With RPBE ΔSCF on r2SCAN+rVV10 geometries, we obtain for a Cl atom (bonded to 3 Co of the surface) of reacted ClF3 (split into Cl (on Co) and 3 × F (on Co)) on clean Co(0001) surface (coverage 1.19 per nm²) (remark: not checked against measurements; other products may be lower) a ΔEB(Cl 2p3/2) relative to Cl bound to 3 F in ClF₃(g), with the adsorbate-free work function φ added to the Fermi-referenced EB of -9.09 eV.
With HSE06 ΔSCF on r2SCAN+rVV10 geometries, we obtain for a Cl atom (bonded to Al of the surface; accepting 4 H bonds from N) of reacted SiCl4 (split into Cl3H2NSi (with NH2 from the slab, with no bond to the surface) and Cl (on Al)) on AlN(0001) surface with 3/4 of the topmost Al atoms terminated by NH₂ and the remaining 1/4 by NH₃ (coverage 1.00 per nm²) (remark: not checked against measurements; the slab has an unscreened polarization field; other products may be lower) a Cl 2p3/2 CLS vs. Si-bonded Cl in gas-phase SiCl₄ of -3.81 eV.
Calculations on a Cl atom (bonded to Al and Ni of the surface) of reacted PCl3 (split into P (on Al and Ni) and 3 × Cl (on Al and Ni)) on bare NiAl (110) substrate (coverage 1.08 per nm²) with RPBE ΔSCF on r2SCAN+rVV10 geometries (remark: not checked against measurements; other products may be lower) yield a Cl 2p3/2 CLS vs. P-bonded Cl in gas-phase PCl₃ (WF of the adsorbate-free surface added) of -3.18 eV.
With PBEsol ΔSCF on r2SCAN+rVV10 geometries, we obtain for a Cl atom (bonded to Ta; Cl-Ta 2.26 Å; one of 2 alike) of intact adsorbed TaCl5 on bare a-InGaZnO₄ (coverage 0.86 per nm²) (remark: not checked against measurements; one small patch, and a learned potential made the glass; partly dissociated, with a bond stretched by over 18%; a bond of the surface opens) a Cl 2p3/2 XPS peak shift on the binding-energy scale (zero at Cl bonded to Ta in gas-phase TaCl₅, with its heavy neighbor 2.27 Å away) of -0.98 eV.